DFT results

1. A-type lanthana, defect pair of La-site Zr and a vacancy on the O sublattice, charge 0, spin 1/2, on the O site with 4 La at a mean 2.39 Å, about Cs symmetry, nucleus: La with 7 O at 2.36 to 2.69 Å, 3.99 Å from the atom with the most spin, mean of 2 alike: PBEsol on HSE06 geometries (remark: hardly checked against measurements for such a metal; this charge is never the stable one; the orbital term is left out, and may be large; the isotropic part lacks core polarization) isotropic HFCC for lanthanum-139 7.75 MHz, lanthanum-139 axial hyperfine parameter b (with A∥ = a + 2b) 0.49 MHz